RbAcTiO4 (space group P21/c)
functional: r2SCAN
energy of formation: -3.22 eV per atom